Simulation summary

Crystal & Space group & Method & Remark & Mixing energy relative to Sc$_{2}$Pd$_{3}$Au$_{4}$ and Ti$_{2}$Pd$_{3}$Au$_{4}$ in the C2/m structure [meV atom⁻¹] \\
\hline
monoclinic ScTiPd$_{3}$Au$_{4}$ & #8 & r²SCAN+rVV10+SOC & doubtful: it includes the strain energy of another functional's geometry & 2.491 \\